Computed values

Formula  Symmetry  Case  Theory  Remark  Calculated band gap [eV]  experimental value
ordered CsTlBr1.5Cl1.5  Fmm2, #42  -  HSE06@PBE  -  0.90  -
TiSrO3  Amm2, #38  under uniaxial strain of -0.8% in the [100] direction  GW (G0W0@PBE)  doubtful: the cell may not be fully relaxed  3.50  unstrained TiSrO3 (Pm-3m): band gap = 3.2 eV (bulk)
SnSi7  Amm2  +2% biaxial strain in the (001) plane, other dimensions held  LAK  -  0.78  -
NiPdPt2Co2  C2/m, #12  P = 1.5 GPa  DFT-PBE  -  0.00  -
In5AlN6  Cm  at 7.5 GPa  PBE+D4  -  0.36  -
AlGaNAs  P3m1, #156  -3% isotropic strain within the (0001) plane  WC  -  0.00  -
ordered Sc0.75Al0.25N  P-43m, #215  under uniaxial strain of +0.75% in the [110] direction  B3LYP  -  4.09  -
CsGeI2Br  C2, #5  -  DFT (LDA)  -  1.45  -
ordered Hf0.5Zr0.5O2  P-4m2, #115  -  GW (G0W0@PBE)  -  5.89  -
GeSi5C5Sn  R3  -1% biaxial strain in the (0001) plane  DFT-PBE  -  1.69  -
Ga2O3  R3m, #160  -  GW (G0W0@PBE)  -  3.54  Ga2O3 (β, monoclinic): band gap = 4.8 eV (approximate)
MgBe2As2  P-3m1  -  HSE06@PBE  -  0.97  -